DFT results

According to r²SCAN, MoRuIrO6 (P-3m1) (at 2 GPa) has a unit-cell parameter a of 3.481 Å, a lattice constant c of 16.60 Å, a mass density of 9.248 g/cm³, a mean nearest-neighbour distance of 2.082 Å, a shortest Ru–neighbor distance in the first coordination shell of 2.061 Å and a d_max from Ru to its first coordination shell of 2.124 Å.
According to r²SCAN, Hf2GaN (R-3m) has a unit-cell parameter a of 3.196 Å, a lattice constant c of 20.72 Å, a mass density of 11.98 g/cm³, a mean nearest-neighbour distance of 2.393 Å, a shortest N–neighbor distance in the first coordination shell of 2.235 Å and a d_max from N to its first coordination shell of 2.235 Å.
According to r²SCAN, Tl2WBr6 (Fm-3m) (biaxial ε∥ = -1%, (111) plane) has a unit-cell parameter a of 10.30 Å, a mass density of 6.524 g/cm³, a mean nearest-neighbour distance of 2.760 Å, a shortest W–neighbor distance in the first coordination shell of 2.514 Å, a d_max from W to its first coordination shell of 2.514 Å and an out-of-plane strain ε⊥ for the (111) orientation of 0.709 %.
According to r²SCAN, CdZnO2 (P3m1) (-0.5% uniaxial strain along [1-100]) has a unit-cell parameter a of 3.384 Å, a lattice constant c of 16.93 Å, a mass density of 6.202 g/cm³, a mean nearest-neighbour distance of 2.035 Å, a shortest Zn–neighbor distance in the first coordination shell of 1.942 Å and a d_max from Zn to its first coordination shell of 2.039 Å.
At the GGA-PBEsol level, MoCo2Pt (I4/mmm) (at 7.5 GPa) shows a unit-cell parameter a of 4.199 Å, a lattice constant c of 5.562 Å, a mass density of 13.84 g/cm³, a mean nearest-neighbour distance of 2.518 Å, a shortest Mo–neighbor distance in the first coordination shell of 2.518 Å and a d_max from Mo to its first coordination shell of 2.969 Å.
According to HSE06+D3, ordered HfSe1.25S0.75 (Pm) (Pm ordering, 54% unlike pairs) has a unit-cell parameter a of 6.389 Å, a lattice constant b of 3.691 Å, a lattice constant c of 12.85 Å, a mass density of 6.708 g/cm³, a mean nearest-neighbour distance of 2.585 Å and a cell angle beta (conventional cell) of 100.1 degrees.
According to r²SCAN, Mo16AgAu (C2/m) (+0.8% [100] uniaxial strain) has a unit-cell parameter a of 10.10 Å, a lattice constant b of 9.463 Å, a lattice constant c of 6.329 Å, a mass density of 10.66 g/cm³, a mean nearest-neighbour distance of 2.674 Å and a shortest Ag–neighbor distance in the first coordination shell of 2.817 Å.
According to GGA-PBEsol, PtCoGa (C2/m) has a unit-cell parameter a of 8.160 Å, a lattice constant b of 3.781 Å, a lattice constant c of 5.224 Å, a mass density of 13.70 g/cm³, a mean nearest-neighbour distance of 2.560 Å and a cell angle beta (conventional cell) of 103.1 degrees.
According to HSE, In3Al2PSb4 (Cm) has a unit-cell parameter a of 14.65 Å, a lattice constant b of 4.412 Å, a lattice constant c of 10.80 Å, a mass density of 5.010 g/cm³, a mean nearest-neighbour distance of 2.617 Å and a cell angle beta (conventional cell) of 119.6 degrees.
At the r²SCAN level, PdNi (Cmcm) (magnetic ordering: ferromagnetic) shows a unit-cell parameter a of 2.653 Å, a lattice constant b of 9.718 Å, a lattice constant c of 4.028 Å, a mass density of 10.56 g/cm³ and a mean nearest-neighbour distance of 2.471 Å.
According to r²SCAN, Ag4Cu5Al3 (P3m1) has a unit-cell parameter a of 4.296 Å, a lattice constant c of 10.66 Å, a mass density of 8.090 g/cm³ and a mean nearest-neighbour distance of 2.593 Å.
At the r²SCAN level, Cu5Ge (C2/m) (biaxial ε∥ = -1.2%, (100) plane) shows a unit-cell parameter a of 8.139 Å, a lattice constant b of 3.648 Å, a lattice constant c of 5.056 Å, a mass density of 9.082 g/cm³, a mean nearest-neighbour distance of 2.497 Å and a shortest Cu–neighbor distance in the first coordination shell of 2.482 Å.